Simulation summary

| Compound | Symmetry | Case | Functional | Calculated bandgap [eV] |
|---|---|---|---|---|
| Mg₂STe | No. 156 | ε_biax = +2.25% in the (0001) plane | CAM-B3LYP | 5.13 |